compound & space group & method & result \\
\hline
ScRhZrRuTe$_{2}$ & No. 160 & PBEsol & crystallographic density D$_{x}$ 8.13 g/cc; decomposition energy ΔE$_{d}$ (compound minus competing phases) 39 meV per atom \\
K$_{2}$LaSb$_{3}$O$_{10}$ & No. 141 & r2SCAN & K$_{0}$ 134 GPa \\